Calculated properties

| Compound | System | Method | Remark | Activation barrier (from the adsorbed state) [eV] | Transition-state energy (relative to the separated reactants) [eV] |
|---|---|---|---|---|---|
| hydroxylated α-quartz SiO2(0001) with 9.7 geminal silanols per nm² | etch step (*O)2Si(OH)2 + HF(g) + HF(g) → (*O)SiF(OH)2 + *OH + HF(g) (HF breaking the Si-O back bond, with a second HF as the proton's relay), 1.44 nm² slab cell | HSE06-D3(BJ)//r2SCAN+rVV10 | r2SCAN+rVV10 missed its lab check on barriers; a higher saddle may lie on the way; a lower path may exist; the saddle covers only a later part of the step | 1.84 | 0.73 |